DFT results

| Crystal | Symmetry | Case | Method | Result |
|---|---|---|---|---|
| LaYIr2AlGa2 | Cm | m/n superlattice, m = 2, n = 2 | r²SCAN | density 9.310 g/cm³; mean NN distance 2.681 Å; cell parameter a 10.37 Å; b 4.144 Å; lattice constant c 13.56 Å; β angle of the conventional unit cell 107.6 degrees |
| PbSeS | P4/nbm | m/n superlattice, m = 2, n = 2 | r²SCAN | density 6.891 g/cm³; mean NN distance 2.533 Å; cell parameter a 6.321 Å; lattice constant c 15.36 Å; average Se nearest-neighbor distance 2.372 Å; average S nearest-neighbor distance 2.084 Å |
| TiCdMg2 | P4/mmm | - | GGA-PBEsol | density 4.513 g/cm³; mean NN distance 2.970 Å; cell parameter a 4.200 Å; lattice constant c 4.358 Å; mean separation ⟨d⟩ between cadmium and its 12 closest neighbors 3.007 Å |
| Y2CSe | R3m | - | HSE | density 5.560 g/cm³; mean NN distance 2.627 Å; cell parameter a 3.721 Å; lattice constant c 20.09 Å; mean separation ⟨d⟩ between selenium and its 6 closest neighbors 2.943 Å |
| ordered Ba0.5Ca0.5Se0.25S0.25Te0.5 | P-1 | m/n superlattice, m = 2, n = 2 | r²SCAN | density 4.458 g/cm³; mean NN distance 3.098 Å; cell parameter a 7.909 Å; b 7.911 Å; lattice constant c 9.093 Å; mean separation ⟨d⟩ between selenium and its 6 closest neighbors 3.171 Å |
| Ti4NiPt | P4/mmm | m/n superlattice, m = 1, n = 1 | r²SCAN | density 8.109 g/cm³; mean NN distance 2.671 Å; cell parameter a 3.071 Å; lattice constant c 9.667 Å; mean separation ⟨d⟩ between nickel and its 8 closest neighbors 2.627 Å; mean separation ⟨d⟩ between platinum and its 8 closest neighbors 2.715 Å |
| Al2AsP | P-3m1 | 2 + 2 superlattice | r²SCAN | density 3.901 g/cm³; mean NN distance 2.561 Å; cell parameter a 3.658 Å; lattice constant c 11.74 Å; mean separation ⟨d⟩ between phosphorus and its 6 closest neighbors 2.545 Å; mean separation ⟨d⟩ between arsenic and its 6 closest neighbors 2.600 Å |
| ordered Sc0.5In0.5N | Cmmm | m/n superlattice, m = 1, n = 1 | HSE | density 5.004 g/cm³; mean NN distance 2.106 Å; cell parameter a 8.358 Å; b 8.410 Å; lattice constant c 3.546 Å; mean separation ⟨d⟩ between indium and its 4 closest neighbors 2.165 Å |